First-principles data

DFT-PBE run on NbMoSe4 (P21/m) finished: near-Fermi-level density of states (DOS, window half-width ≈ 0.4 eV) = 0.398 states/eV per atom
DFT-PBE run on Mo₇RuN₈ (P3̄m1, no. 164), -1.5% biaxial strain in the (0001) plane finished: near-Fermi-level density of states (DOS, window half-width ≈ 0.4 eV) = 0.462 states/eV per atom
PBE+D3(BJ) run on Sb₂In₂Se₃Te₃ (Pm, no. 6) finished: near-Fermi-level density of states (DOS, window half-width ≈ 0.4 eV) = 0.222 states/eV per atom
DFT-PBEsol run on HfVO₄ (P4̄2₁m, no. 113), +2% biaxial strain in the (001) plane finished: near-Fermi-level density of states (DOS, window half-width ≈ 0.4 eV) = 0.371 states/eV per atom, degree of spin polarisation around EF = 95.70 %, largest on-site spin moment = 0.982 μB, strain energy per atom = 10.10 meV atom⁻¹, mean in-plane stress σ∥ (positive = tensile) = 7.279 GPa
DFT (LDA) run on MnPtSe₂ (P3̄m1, no. 164) finished: near-Fermi-level density of states (DOS, window half-width ≈ 0.4 eV) = 0.710 states/eV per atom, largest on-site spin moment = 2.958 μB
r²SCAN+D3(BJ) run on In2PI (P3m1) finished: near-Fermi-level density of states (DOS, window half-width ≈ 0.4 eV) = 0.168 states/eV per atom
optB88-vdW run on SnW2MoS8 (P3m1), -3% uniaxial strain along [11-20] finished: near-Fermi-level density of states (DOS, window half-width ≈ 0.4 eV) = 0.082 states/eV per atom
DFT-PBEsol run on Li₂Mn₃VO₈ (R3̄m, no. 166) finished: near-Fermi-level density of states (DOS, window half-width ≈ 0.4 eV) = 0.513 states/eV per atom, degree of spin polarisation around EF = -1.68 %, largest on-site spin moment = 2.492 μB
GFN1-xTB (tight binding) run on ZrWSe₄ (Pc, no. 7) (remark: doubtful: it relaxed to a cell whose proportions differ from the given one's by over 8%) finished: near-Fermi-level density of states (DOS, window half-width ≈ 0.4 eV) = 0.866 states/eV per atom, arithmetic mean of the Voigt and Reuss shear moduli = 30.02 GPa, modulus of elasticity (Hill average) = 75.11 GPa, Poisson's ratio (Hill) = 0.251, polycrystalline P-wave velocity = 3.433 km/s, transverse elastic wave velocity in the polycrystal = 1.979 km/s
PBE+D3(BJ) run on Sn₄SSe₇ (P3m1, no. 156), on the lattice of W4SSe7 finished: near-Fermi-level density of states (DOS, window half-width ≈ 0.4 eV) = 0.640 states/eV per atom
DFT-PBE run on TaNb2N3 (Amm2) finished: near-Fermi-level density of states (DOS, window half-width ≈ 0.4 eV) = 0.198 states/eV per atom
revPBE run on MnFe2CoNi8 (P4/mmm) finished: near-Fermi-level density of states (DOS, window half-width ≈ 0.4 eV) = 0.843 states/eV per atom, degree of spin polarisation around EF = -42.48 %, largest on-site spin moment = 3.110 μB